Simulation summary

Zn3STe2 (P3m1, No. 156) was studied in PBEsol+D3, where its electron band mass equals 0.12 m_e.
Within r²SCAN+D3(BJ), CS2 (R-3c, No. 167) (at 1 GPa) is found to have an electron band mass of 1.80 m_e.